* L10 PtZn in P4/mmm, (110) surface, 10.2 Å film: PBE work function 4.65 eV